Simulation summary

Zn$_{3}$Mn$_{2}$MgSe$_{6}$ (space group No. 189) by PBEsol (remark: doubtful: the cell and its end members may not have kept one structure) => mixing energy relative to MgMn$_{5}$Se$_{6}$ and MgZn$_{5}$Se$_{6}$ in the P-62m structure 4.709 meV per atom